First-principles data

Crystal & System & Functional & Remark & Al 2p3/2 binding energy (referenced to the vacuum level of the adsorbate-free surface, calibrated to one measured line) [eV] \\
\hline
clean amorphous Al2O3 & surface Al atom (bonded to 3 O, and to C of the adsorbate; 0.2 Å below the adsorbate-free surface's top heavy atom) beside reacted AlMe3 (split into C2H6Al (on Al and O) and CH3 (on Al)), adsorbate coverage of 0.90 per nm² & r2SCAN ΔSCF on r2SCAN+rVV10 geometries & its lab check passed, but had no case like this; one small patch, and a learned potential made the glass; its calibration, in a metal, may not carry over; other products may be lower & 80.35 \\